Within rev-vdW-DF2, the band of the Si-H stretch of SiH bonded to three C (the higher in wavenumber of 2 such; 2 modes per cell) at the reacting site before the step SiH4(g) → SiH3* + H* (at two bonded surface atoms (bare Si and bare C)) on otherwise H-covered 4H-SiC(11-20) (1.1 nm² cell) (remark: not checked against measurements) is found to have an IR band intensity per simulation cell (electric field along the surface normal) of 39 km/mol.